Task: estimate the rev-vdW-DF2 result for CsSrBr2Cl [Pm] (remark: doubtful: the cell and its end members may not have kept one structure).
Answer: ΔE_mix vs. Cm CsSrCl3 and Cm CsSrBr3 0.230 meV/atom